DFT results

* FeAl6 (110) (space group Cmcm, orthorhombic), Al termination above 2 Al: r2SCAN Δz of surface Al (positive away from the slab center) -0.12 Å
* Zn2Sn2AsP3 (100) (space group C2, monoclinic), half a plane of P termination above ZnSn, from the bulk band edges: r2SCAN valence band maximum below the vacuum level 5.3 eV
* pre-perovskite PbTiO3 (space group I4/m), (001) surface, ending in half a plane of PbTiO3 over PbTiO3: r2SCAN calculated surface bandgap E_g 2.64 eV
* CaMgGe (space group Pnma), Co on Mg's site, in the growth that favours it most: r²SCAN with HSE06 band edges (remark: further charges may be stable) energy of defect formation with the Fermi level at the gap centre 0.89 eV